Simulation summary

| Crystal | Space group | Theory | Result |
|---|---|---|---|
| LaPtAg | Cmcm | r2SCAN meta-GGA | partial DOS of La 5d states at EF per eV and La atom 0.77; partial DOS of La 4f states at EF per eV and La atom 0.083; partial DOS of Pt 5d states at EF per eV and Pt atom 0.15; partial DOS of Ag 4d states at EF per eV and Ag atom 0.023 |
| RbZn₄P₃ | P4/mmm | r2SCAN meta-GGA | electric field gradient (EFG) Vzz at rubidium nuclei -1.28 ×10²¹ V/m²; (Vxx − Vyy)/Vzz at the Rb site 0.00; magnitude of CQ(Rb) 4.12 MHz; frequency of the uppermost Rb NQR line 2.06 MHz; electric field gradient (EFG) Vzz at zinc nuclei -5.66 ×10²¹ V/m²; (Vxx − Vyy)/Vzz at the Zn site 0.54 |
| LiTl₂CrF₆ | Fm-3m | r2SCAN+U | magnetization M 0.3 μB per atom |
| CeCu₆O₈Cl | Fm-3m | r2SCAN meta-GGA | volume per atom 12 Å3/atom |